DFT results

DFT-PBEsol gives a manganese dopant on a silicon site (Mn_Si) in CsCl-type CoSi (space group Pm-3m) (1 out of 16) an energy of substitution of 0.0 eV.
SevenNet-l3i5+D3(BJ) (machine-learned potential) predicts that a chlorine dopant on an oxygen site (Cl_O) (site 3 of 3) in hexagonal Ca3SiO5 (space group P6_3mc) (1 out of 20) has an energy of substitution of 4.3 eV.
DFT-PBEsol predicts that an oxygen dopant on a nitrogen site (O_N) (next to 3 In and 3 Sc) in monoclinic ScInN2 (space group C2/c) (1 out of 16) has an energy of substitution of -2.0 eV.
MACE-MPA-0 (machine-learned potential) predicts that a gold dopant on a copper site (Au_Cu) in tetragonal Y5CuTe4 (space group I4/m) (1 out of 4) has an energy of substitution of -1.4 eV.